Simulation summary

Formula	Case	Functional	Remark	Cu-Cu bond length (min) [angstrom]	Largest bonded Cu–Cu distance [angstrom]	Cu(surface)-Cl(adsorbate) bond distance [angstrom]
bare Cu(111)	surface Cu atom (bonded to 9 Cu, and to Cl of the adsorbate; level with the adsorbate-free surface's top heavy atom; one of 6 alike) beside intact adsorbed MoOCl4, coverage 1.14 per nm²	r²SCAN+rVV10	at best metastable, as a reacted form is lower	2.49	2.56	2.44